First-principles data

[HSE06 on r2SCAN geometries] melt-quenched amorphous InGaZnO₄ (quench rate 3 K/ps), O atom (neighbours Zn at 1.84 Å (which has 4 O), Zn at 1.91 Å (4 O), In at 2.03 Å (5 O); 2.3 Å from the defect) at an O vacancy holding one H (charge -1; as H on metal; the missing O was bonded to 2 In and 1 Zn; nearest metals In at 1.8 Å, In at 1.8 Å, Zn at 2.0 Å, Ga at 3.0 Å and Ga at 3.4 Å) (remark: such values missed their lab check; a learned potential made the glass; metals trap two of the electrons, and in HSE06 such forms are almost never as stable as charge +1): ¹⁷O C_Q = 4.96 MHz, EFG tensor asymmetry = 0.37